First-principles data

3R-tungsten disulfide [R3m, no. 160], nanosheet, 1-layer by vdW-DF-cx → formation energy from the elements -0.91 eV atom⁻¹
TaNb3S8, nanosheet by r2SCAN → formation energy from the elements -1.21 eV atom⁻¹
Cd2Hg8S8TeSe [Pm, no. 6] by PBEsol → average bond length from Hg to its 4 closest atoms 2.597 Å
germanium carbide, nanosheet by PBE → ionization potential 4.85 eV
calcite-type nickel carbonate, neutral Ni vacancy (V_Ni), 40-atom supercell, referenced to the pure elements by r2SCAN (remark: doubtful: it includes the strain energy of another functional's geometry) → E_form 4.54 eV
Mo3S4Se2 [Cm] by r²SCAN+D3(BJ)-ATM (remark: doubtful: it includes the strain energy of another functional's geometry) → formation energy from the elements -0.95 eV atom⁻¹
aluminum niobate(010) slab [Pbcn, no. 60], 16.9 Å thick by PBEsol → ionization potential 6.83 eV
ZrTi2N3 [P-3m1, no. 164], neutral Zr vacancy (V_Zr), simulation box of 24 atoms by LDA → electronic DOS in a window of about ±0.4 eV centered on the Fermi energy 0.366 states/eV per atom
BiSbTe3, neutral Te vacancy (V_Te) (next to 2 Bi and 1 Sb) in a sheet, simulation box of 20 atoms by PBE (remark: doubtful) → CBM depth below vacuum 4.26 eV
Hf3Nb2C5 [C2/m, no. 12], S-on-C substitution (S_C) (site 3 of 3), 1 in every 15 substituted by SevenNet-l3i5 (machine-learned potential) → substitutional energy -0.45 eV
WMoS4, neutral Mo vacancy (V_Mo) in a sheet, simulation box of 36 atoms by HSE06 (remark: doubtful) → calculated largest Eg near the Fermi energy 0.759 eV
MgCdSSe [Pmm2, no. 25], P-on-Se substitution (P_Se), 1 in every 8 substituted by r2SCAN → total spin magnetic moment of the cell 1 μB, largest atomic spin magnetic moment 0.332 μB
HfTiS2Se2 [Pm], sheet, 2 layers by LDA (remark: doubtful) → electronic DOS in a window of about ±0.2 eV centered on the Fermi energy 0.136 states/eV per atom
zinc selenide(110) slab, 10.1 Å thick by HSE06@PBE → calculated VBM–CBM gap 2.63 eV [measured: bulk ZnSe (F-43m): band gap = 2.58 eV (298 K, direct)]
Pb2SSe [P4/mmm], (110) surface, 9.0 Å film by TPSS → ionization potential 4.27 eV
Al4PAs2Sb(11-20) slab [R3m, no. 160], 4.1 Å thick by HSEsol → ionization potential 6.08 eV
ZrTiPt2Te8 [P2/m] by LDA → electronic DOS in a window of about ±0.4 eV centered on the Fermi energy 0.432 states/eV per atom
pseudocubic cadmium indium selenide, Cl-on-Se substitution (Cl_Se), 1 in every 16 substituted by LDA → substitutional energy 0.04 eV
GaInAsBi(11-20) slab [P3m1, no. 156], 4.3 Å thick by LDA → CBM depth below vacuum 3.81 eV
TlGaSeTe [R3m, no. 160], nanosheet, 1-layer by LDA → WF 4.84 eV
Cr3Ge2 [P-6m2] by r2SCAN → a-axis lattice constant 4.050 Å, cell parameter along the c axis 4.815 Å
tetragonal strontium magnesium tungstate, neutral Mg vacancy (V_Mg), 40-atom supercell, referenced to the pure elements by LDA → E_form 9.98 eV
Ni8SnGeSi6 [Amm2] by rSCAN (remark: doubtful: it includes the strain energy of another functional's geometry) → energy relative to the composition-weighted average of Ni4GeSi3 and Ni4SnSi3 in their Pmm2 forms 4.462 meV per atom
Tl2ClBr(11-20) slab [R-3m, no. 166], 4.5 Å thick by PBEsol → CBM depth below vacuum 2.26 eV
In2Ga4Se3S3 [Cm, no. 8] by PBEsol+D3(BJ) (remark: doubtful: it includes the strain energy of another functional's geometry) → formation energy from the elements -0.57 eV atom⁻¹
HfZrC2(110) slab [P4/mmm, no. 123], 9.3 Å thick by PW91 → WF 4.05 eV
CdHgSTe(11-20) slab [R3m, no. 160], 6.6 Å thick by PBEsol → average nearest-neighbor distance 2.558 Å, separation of the film's two opposite outermost atomic planes 5.005 Å, smallest interatomic separation 2.452 Å
ZrTa2Si6 [C222, no. 21] by MACE-MPA-0 (machine-learned potential) → volume 15.0 A^3/atom
SiGe [C2/m] by HSE06@PBE → calculated VBM–CBM gap 1.06 eV [measured: Si0.5Ge0.5 (alloy, amorphous): optical gap = 1.45 eV (film, hydrogenated a-Si,Ge:H, about 50 at.% Ge, glow discharge, Tauc plot)]
ZrCuSiAs(100) slab [P4/nmm, no. 129], 5.5 Å thick by PBE (remark: doubtful: it includes the strain energy of another functional's geometry) → surface energy per unit area 1.65 J/m2
zinc-blende BP [F-43m] by PBE → calculated largest Eg near the Fermi energy 1.225 eV, calculated highest occupied to lowest unoccupied eigenvalue gap 1.225 eV [measured: band gap = 2.1 eV (indirect)]
Na2MnCl4(010) slab [Pbam, no. 55], 18.1 Å thick by revPBE → ionization potential 5.32 eV